Simulation summary

Task: estimate the DFT-r2SCAN result for cubic Ta (tantalum) [#229].
Answer: near-Fermi-level density of states (DOS, window half-width ≈ 0.2 eV) 1.255 states/eV per atom and Fermi velocity averaged over the Fermi surface 6.170 10⁵ m/s

Q: What does DFT-r2SCAN give for LaB2C2 [P4/mbm] (+1.5% uniaxial strain along [110])?
A: The near-Fermi-level density of states (DOS, window half-width ≈ 0.2 eV) is 0.180 states/eV per atom.

Task: estimate the rev-vdW-DF2 result for trigonal Ge2SbGaTe5 [#156] (+2.4% biaxial strain in the (0001) plane) (remark: doubtful: the k-mesh, or the interpolation on it, may be too coarse).
Answer: near-Fermi-level density of states (DOS, window half-width ≈ 0.2 eV) 0.233 states/eV per atom

Task: estimate the PBE+D3(BJ) result for hexagonal ReVS4 [#187].
Answer: near-Fermi-level density of states (DOS, window half-width ≈ 0.2 eV) 0.896 states/eV per atom